First-principles data

Calculations on Hg3MgS4 [P-43m] with rSCAN (remark: doubtful: it includes the strain energy of another functional's geometry) yield a ΔHf of -0.56 eV per atom.

Calculations on Pt2RhAl [No. 123] with PET-OMat-S (machine-learned potential) yield a ΔHf of -0.63 eV per atom.

With WC, we obtain for BaSr3Hf4O12 [No. 123] (remark: doubtful: it includes the strain energy of another functional's geometry) a ΔHf of -3.39 eV per atom.

With r2SCAN+D3(BJ), we obtain for SrMgNBr [No. 166] (remark: doubtful: it includes the strain energy of another functional's geometry) a ΔHf of -1.36 eV per atom.

With SevenNet-l3i5 (machine-learned potential), we obtain for Sc2MgS4 [R3m] a ΔHf of -1.65 eV per atom.

With LAK, we obtain for Ag3AuO2 [No. 166] a ΔHf of -0.37 eV per atom.

With vdW-DF3-opt1, we obtain for Au3NbSeTe3 [R3m] a ΔHf of -0.21 eV per atom.

With rev-vdW-DF2, we obtain for LaNiBi2 [No. 129] a ΔHf of -0.59 eV per atom.

With HSE06, we obtain for Al5NAs4 [No. 160] a ΔHf of -0.51 eV per atom.

Calculations on LiNbO3-type ZnSnO3 with PBEsol yield a ΔHf of -1.60 eV per atom.

Calculations on Hf4SeS [P-6m2] with PET-MAD-S 1.6 (machine-learned potential) yield a ΔHf of -1.05 eV per atom.

Calculations on Sc2C [No. 166] with LDA yield a ΔHf of -0.51 eV per atom.

With PET-OMAD-S (machine-learned potential), we obtain for MgY2Ag [No. 225] a ΔHf of -0.18 eV per atom.

With vdW-DF, we obtain for LaAu5 [No. 123] a ΔHf of -0.34 eV per atom.

With PET-OMAD-S (machine-learned potential), we obtain for Ti3Pt3Ge2C [No. 119] a ΔHf of -0.38 eV per atom.

Calculations on TaGa2 [No. 123] with HSE06 (remark: doubtful: it includes the strain energy of another functional's geometry) yield a ΔHf of -0.10 eV per atom.

Calculations on SrMg2Zn2Ga2 [No. 166] with OFR2 (remark: doubtful: it includes the strain energy of another functional's geometry) yield a ΔHf of -0.30 eV per atom.

Calculations on MgSi2 [R-3m] with PBEsol yield a ΔHf of 0.00 eV per atom.

With mBEEF, we obtain for CsBrF6 [No. 166] a ΔHf of -1.65 eV per atom.

With LDA, we obtain for HfCoZn [No. 63] a ΔHf of -0.45 eV per atom.

Calculations on Ge5SSe3Te [No. 107] with SOGGA yield a ΔHf of -0.20 eV per atom.

With rVV10, we obtain for ZrPtS3Te [No. 156] a ΔHf of -0.84 eV per atom.

Calculations on Cd3HgSb4P4 [No. 160] with MACE-MPA-0 (machine-learned potential) yield a ΔHf of 0.14 eV per atom.

With RPA@r2SCAN, we obtain for CsGeAs [No. 156] a ΔHf of -0.32 eV per atom.